formula & space group & system & functional & remark & result \\
\hline
CoMn$_3$O$_8$ & #166 & - & r2SCAN+U+rVV10 & - & Co-projected mean phonon frequency 340 cm⁻¹; Mn-projected mean phonon frequency 336 cm⁻¹; O-projected mean phonon frequency 501 cm⁻¹ \\
BiGeF$_5$ & #1 & - & DFT-r2SCAN & signs depend on the cell's orientation & lattice contribution to the linear electro-optic coefficient r$_{62}$ -6.76 pm/V; lattice contribution to the linear electro-optic coefficient r$_{33}$ 4.00 pm/V; lattice contribution to the linear electro-optic coefficient r$_{21}$ -4.44 pm/V; lattice contribution to the linear electro-optic coefficient r$_{53}$ -3.49 pm/V; lattice contribution to the linear electro-optic coefficient r$_{11}$ -4.14 pm/V; lattice contribution to the linear electro-optic coefficient r$_{31}$ -1.84 pm/V \\
CuInZrSeS$_2$ & #63 & n-type carriers & r2SCAN + spin-orbit coupling & The undoped crystal's own electrons and holes change the coefficient by 10 μV/K or more up to 10¹⁸ per cm³ at 600 K and up to 10¹⁹ at 900 K, and the second set's often at heavier doping and lower temperature too. Those values hang on the gap, and on giving electrons and holes the same relaxation time. r2SCAN usually makes a gap too narrow. HSE06 gives these bands a gap of 1.06 eV & Seebeck coefficient at 300 K and a carrier concentration of 1e+18 cm⁻³ -595 uV/K; Seebeck coefficient at 300 K and a carrier concentration of 1e+19 cm⁻³ -399 uV/K; Seebeck coefficient at 300 K and a carrier concentration of 1e+20 cm⁻³ -214 uV/K; Seebeck coefficient at 300 K and a carrier concentration of 1e+21 cm⁻³ -67 uV/K \\
samsonite (Ag$_4$MnSb$_2$S$_6$) & - & - & r2SCAN and PBEsol+U & - & position of the strongest infrared absorption band 173 cm⁻¹; band strength A of the most intense IR absorption 528 km/mol; sum of infrared (IR) band intensities 3849 km/mol; highest LO frequency of the IR-active modes 340 cm⁻¹ \\